At the HSE06 on r2SCAN+rVV10 geometries level, Zn_Al at the 180° (101̄0) domain wall in wurtzite AlN (inversion domain boundary of zigzag IDB* type, charge state -1, wall area per defect 93 Å²) (remark: not checked against measurements; uncorrected for its images' field, which can attract the wall) shows an energy of attraction between the defect and the domain wall (negative if they repel) of 0.053 eV and an absolute value of the defect energy difference between the two domains of 0.000 eV. According to LDA on r2SCAN+rVV10 geometries, substitutional Sc on the Al site with a paired N vacancy at the 180° domain boundary on the (112̄0) plane in wurtzite AlN (armchair wall between inversion domains, defect charge +1, coordinates (0.333, 0.667, 0) and (-0.333, 0.333, 0) referred to the nonpolar parent cell, one complex in 107 Å² of wall) (remark: not checked against measurements; uncorrected for its images' field, which can attract the wall) has an energy of attraction between the defect and the domain wall (negative if they repel) of 0.309 eV and an absolute value of the defect energy difference between the two domains of 0.000 eV. According to r2SCAN on r2SCAN+rVV10 geometries, N in place of O at the 180° domain wall on (010) in polar orthorhombic (Pca21) HfO2 (with the tetragonal pattern kept and the polar layers in register, charge -1, defect at (0.25, 0.25, 0.25) of the non-polar parent's cell, 4-fold O site, one defect per 53 Å² of wall) (remark: not checked against measurements; uncorrected for its images' field, which can attract the wall) has an energy of attraction between the defect and the domain wall (negative if they repel) of 0.004 eV and an absolute value of the defect energy difference between the two domains of 0.001 eV. At the r2SCAN on r2SCAN+rVV10 geometries level, Si in place of Al at the 180° domain wall on (10-10) in wurtzite AlN (the zigzag inversion boundary IDB*, charge +1, one defect per 93 Å² of wall) (remark: not checked against measurements; uncorrected for its images' field, which can attract the wall) shows an energy of attraction between the defect and the domain wall (negative if they repel) of 0.094 eV and an absolute value of the defect energy difference between the two domains of 0.000 eV. According to r2SCAN on r2SCAN+rVV10 geometries, W substituting for Zr at the 180° domain wall on (010) in ferroelectric orthorhombic (Pca2_1) ZrO₂ (locally Pbca boundary, tetragonal motif reversed, polar layers not offset, defect with charge +2 at (0, 0, 0) in the paraelectric parent cell, 54 Å² of boundary per defect) (remark: not checked against measurements; uncorrected for its images' field, which can attract the wall) has an energy of attraction between the defect and the domain wall (negative if they repel) of -0.011 eV and an absolute value of the defect energy difference between the two domains of 0.001 eV. At the LDA on r2SCAN+rVV10 geometries level, Y_Al at the 180° (213̄0) domain wall in wurtzite AlN (IDB* with kinks every 2½ cells, wall stepping by motion of these kinks, +4% biaxial strain perpendicular to the polar axis, charge state 0, one defect per 83 Å² of wall area) (remark: not checked against measurements) shows an energy of attraction between the defect and the domain wall (negative if they repel) of 0.198 eV and an absolute value of the defect energy difference between the two domains of 0.001 eV. According to r2SCAN on r2SCAN+rVV10 geometries, Al_Ga at the 180° (213̄0) domain wall in wurtzite GaN (IDB* with kinks 2.5 u.c. apart, migration step = shift of the existing kinks, q = 0, A_wall = 87 Å² per defect) (remark: not checked against measurements) has an energy of attraction between the defect and the domain wall (negative if they repel) of 0.062 eV and an absolute value of the defect energy difference between the two domains of 0.000 eV. At the HSE06 on r2SCAN+rVV10 geometries level, Ag in place of Li at the 180° domain wall on (11-20) in R3c LiNbO3 (the Y wall, charge 0, defect at (0.25, 0.25, 0.25) of the non-polar parent's rhombohedral cell, one defect per 82 Å² of wall) (remark: not checked against measurements) shows an energy of attraction between the defect and the domain wall (negative if they repel) of 0.081 eV and an absolute value of the defect energy difference between the two domains of 0.002 eV. At the r2SCAN+rVV10 level, Mg_Ga at the 180° (213̄0) domain wall in wurtzite GaN (IDB* with kinks 2.5 u.c. apart, migration step = shift of the existing kinks, q = -1, A_wall = 87 Å² per defect) (remark: not checked against measurements; uncorrected for its images' field, which can attract the wall) shows an energy of attraction between the defect and the domain wall (negative if they repel) of 0.089 eV and an absolute value of the defect energy difference between the two domains of 0.000 eV. At the r2SCAN+rVV10 level, Sr substituting for Hf at the 180° domain wall on (100) in ferroelectric orthorhombic (Pca2_1) HfO₂ (same tetragonal distortion in both domains, no polar-layer offset, q = -2, defect at nonpolar parent coordinates (0, 0, 0), 51 Å² of DW per defect) (remark: not checked against measurements; the fixed cell favours places midway through a step; uncorrected for its images' field, which can attract the wall) shows an energy of attraction between the defect and the domain wall (negative if they repel) of 0.182 eV. According to PBEsol on r2SCAN+rVV10 geometries, Ge substituting for Zr at the 180° domain wall on (010) in ferroelectric orthorhombic (Pca2_1) ZrO₂ (locally Pbca boundary, tetragonal motif reversed, polar layers not offset, defect with charge 0 at (0, 0, 0) in the paraelectric parent cell, 54 Å² of boundary per defect) (remark: not checked against measurements) has an energy of attraction between the defect and the domain wall (negative if they repel) of -0.003 eV and an absolute value of the defect energy difference between the two domains of 0.000 eV. According to PBEsol on r2SCAN+rVV10 geometries, Al substituting for Hf at the 180° domain wall on (100) in ferroelectric orthorhombic (Pca2_1) HfO₂ (with the tetragonal pattern reversed and the polar layers in register, charge -1, defect at (0, 0, 0) of the non-polar parent's cell, one defect per 51 Å² of wall) (remark: not checked against measurements; the wall slides freely from some places; the wall is held partway through a step, so it depends on the defects' spacing; uncorrected for its images' field, which can attract the wall) has an energy of attraction between the defect and the domain wall (negative if they repel) of 0.277 eV. At the PBEsol on r2SCAN+rVV10 geometries level, an Si_Al–C_N complex at the 180° domain wall lying in the (101̄0) plane of wurtzite AlN (zigzag IDB* with a defect of charge 0 per 93 Å² of wall, located at (0.333, 0.667, 0) and (-0.333, 0.333, 0) in non-polar parent coordinates) (remark: not checked against measurements) shows an energy of attraction between the defect and the domain wall (negative if they repel) of 0.055 eV and an absolute value of the defect energy difference between the two domains of 0.000 eV. According to r2SCAN on r2SCAN+rVV10 geometries, Ta_Ga at the 180° (213̄0) domain wall in wurtzite GaN (IDB* with kinks 2.5 u.c. apart, migration step = shift of the existing kinks, q = +2, A_wall = 87 Å² per defect) (remark: not checked against measurements; uncorrected for its images' field, which can attract the wall) has an energy of attraction between the defect and the domain wall (negative if they repel) of 0.200 eV and an absolute value of the defect energy difference between the two domains of 0.000 eV. According to r2SCAN+rVV10, Y substituting for Hf paired with an O vacancy at the 180° domain wall on (010) in polar orthorhombic (Pca2₁) HfO₂ (sign change of the tetragonal order parameter at a locally Pbca wall, polar sheets in register, charge +1 defect at (x, y, z) = (0, 0, 0) and (-0.25, -0.25, -0.25) of the nonpolar parent cell, 3-fold O site, one such defect every 53 Å² of wall) (remark: not checked against measurements; uncorrected for its images' field, which can attract the wall) has an energy of attraction between the defect and the domain wall (negative if they repel) of -0.013 eV and an absolute value of the defect energy difference between the two domains of 0.680 eV. According to PBEsol on r2SCAN+rVV10 geometries, Li_Al at the 180° (101̄0) domain wall in wurtzite AlN (inversion domain boundary of zigzag IDB* type, charge state -2, wall area per defect 93 Å²) (remark: not checked against measurements; uncorrected for its images' field, which can attract the wall) has an energy of attraction between the defect and the domain wall (negative if they repel) of 0.248 eV and an absolute value of the defect energy difference between the two domains of 0.000 eV.